* Zr2Ni (I4/mcm, tetragonal): GGA-PBEsol density ρ 7.55 g cm⁻³, ΔE vs. competing phases -23 meV per atom, DOS at the Fermi level 1.06 per eV per atom; vs measured: density 7.234 g/cm³ (single crystal, 293 K)
* Ta8Fe (I4/mmm), gap: HSE06, wavelength: 193, period: 100, width: 30, height: 150: r2SCAN, with independent particles film RI at 193 nm 1.65, film extinction coefficient at 193 nm 3.15
* isokite (CaMg(PO4)F): Boltzmann equation in r2SCAN fraction of the phonon thermal conductivity carried by interband tunneling at 300 K (r2SCAN BTE) 32.34 %, anisotropy factor κ_lat(max)/κ_lat(min) at T = 300 K from the BTE with the r2SCAN meta-GGA 1.15, 300 K lattice thermal conductivity (LTC) in the lowest-κ direction from r2SCAN Boltzmann transport calculations 1.85 W m-1 K-1, r2SCAN BTE mode-averaged phonon linewidth normalized by frequency at 300 K 7.72 %, orientationally averaged κ_lat at 300 K from r2SCAN 2.02 W m-1 K-1
* Hf2ZrN4 (Pnma): HSE calculated Eg^dir 2.00 eV, calculated electronic band gap Eg with SOC included 1.99 eV
* Ti3ZnO (P4/mbm): GGA-PBEsol enthalpy of formation -1.24 eV/atom
* Ag2CdSiTe4 (I-4, tetragonal): HSE calculated energy band gap 1.48 eV
* CaNi4B (P6/mmm, hexagonal): r²SCAN density ρ 6.49 g cm⁻³, ΔE vs. competing phases -6 meV per atom, atomisation energy per atom 4.74 eV/atom, DOS at the Fermi level 0.53 per eV per atom
* SrFeO4 (I4_1/a, tetragonal), temperature: 300: HSE (remark: without scattering by spins) HSE06 BTE lattice thermal conductivity κL in the best-conducting direction at 300 K 2.00 W m-1 K-1, average isotopically pure lattice thermal conductivity at 300 K (BTE, HSE06) 1.73 W m-1 K-1, lattice thermal conductivity along the a axis at 300 K from the Boltzmann transport equation with HSE06 2.00 W m-1 K-1, BTE-calculated LTC along the b axis at 300 K using HSE06 2.00 W m-1 K-1, phonon thermal conductivity along c at 300 K from Boltzmann transport calculations with the HSE06 hybrid functional 1.18 W m-1 K-1